DFT results

Crystal  Symmetry  Method  Result
rhombohedral Zn2FeAl3O8  R-3m  r2SCAN+U  elastic constant (C11) 354 GPa; elastic constant (C12) 127 GPa; elastic constant (C13) 118 GPa; elastic constant (C33) 398 GPa; elastic constant (C44) 86.6 GPa; elastic constant (C14) 32.1 GPa
Nd3AlC  Pm-3m  r²SCAN  elastic constant (C11) 135 GPa; elastic constant (C12) 33.6 GPa; elastic constant (C44) 46.8 GPa
monoclinic La6SiP2Se3  C2/m  r2SCAN+rVV10  elastic constant (C11) 162 GPa; elastic constant (C12) 25.5 GPa; elastic constant (C13) 30.5 GPa; elastic constant (C22) 127 GPa; elastic constant (C23) 67.4 GPa; elastic constant (C33) 120 GPa
triclinic Er(IO3)3·2H2O  P-1  r2SCAN+rVV10  elastic constant (C11) 95.6 GPa; elastic constant (C12) 21.9 GPa; elastic constant (C13) 30.8 GPa; elastic constant (C22) 58.7 GPa; elastic constant (C23) 26.3 GPa; elastic constant (C33) 74.3 GPa